According to r2SCAN+rVV10, tetragonal (P42/nmc) HfO2 with Sr on 6.25% of the cation sites and compensating vacancies on 3.12% of the O sites (clamped to the polar phase's (111) plane at -2% biaxial strain, in its own lowest orientation, one quasi-random Hf30Sr2O62 cell) (remark: the tetragonal cell is distorted, and is tetragonal only on average) has an effective coordination number of Sr of 7.3, a mean bond length of Sr of 2.491 Å, an effective coordination number of Hf of 6.6, a mean bond length of Hf of 2.122 Å, an effective coordination number of O of 3.3 and a mean bond length of O of 2.130 Å.